DFT results

Mn2Sn3O8 (space group C2/m), (110)-oriented surface, 10.5 Å film | DFT-HSE06 | largest spin moment on one atom: 4.361 μB
Rb2TiF5 (space group Immm), (010)-oriented surface, 6.3 Å film | HSEsol | largest spin moment on one atom: 0.760 μB
Fe2TiO5 (space group C2/c) | DFT-PBEsol | largest spin moment on one atom: 3.390 μB
PbMnBr4 (space group P2/m), freestanding sheet, 3 layers | HLE16 | largest spin moment on one atom: 4.653 μB